First-principles data

[DFT-r2SCAN] B2 CoGa, Ta_Ga, substituted fraction x = 1/16 (remark: doubtful: the cells may be in different spin or electronic states, so their differences needn't come from the stated change): change in average atomic volume = 2.580 %
[DFT-r2SCAN] Fe4RhNi3 (space group Pmma), Pd_Rh, substituted fraction x = 1/4: change in average atomic volume = 0.003 %
[DFT-r2SCAN] Ag3Cd2BiO6 (space group C2/m), As_O (site 2 of 2), substituted fraction x = 1/18: change in average atomic volume = 4.243 %
[DFT-HSE06] CsYbI3 (space group Pnma), Br_I (4-fold site), substituted fraction x = 1/24: change in average atomic volume = -0.775 %
[DFT-r2SCAN] ScInSe2 (space group R3m), Br_Se (site 2 of 2), substituted fraction x = 1/14 (remark: doubtful): change in average atomic volume = 4.546 %
[DFT-r2SCAN] LiWF6 (space group Fm-3m), Na_Li, substituted fraction x = 1/4 (remark: doubtful: the cells may differ in a second way, such as a distortion that only some of them made, so their differences needn't come from the stated change): change in average atomic volume = -8.745 %
[DFT-PBEsol] Ag3CuCl4 (space group I-42m), Pb_Cu, substituted fraction x = 1/4 (remark: doubtful): change in average atomic volume = -0.305 %
[DFT-r2SCAN] AgCu5Zn4 (space group P4/mmm), Au_Ag, substituted fraction x = 1/4: change in average atomic volume = 0.052 %
[DFT-r2SCAN] Ca5In (space group P4/mmm), Ag_In, substituted fraction x = 1/4: change in average atomic volume = -0.752 %
[DFT-r2SCAN] rocksalt ytterbium arsenide, Ti_Yb, substituted fraction x = 1/16: change in average atomic volume = -1.869 %
[DFT-r2SCAN] cubic barium stannate, Ta_Ba, substituted fraction x = 1/7: change in average atomic volume = 5.157 %
[DFT-r2SCAN] Ba4Ir2O9 (space group P-3m1), As_O (6-fold site), substituted fraction x = 1/18: change in average atomic volume = 0.915 %
[DFT-PBEsol] iron vanadate (space group I-4m2), Cl_O, substituted fraction x = 1/16 (remark: doubtful): change in average atomic volume = 0.640 %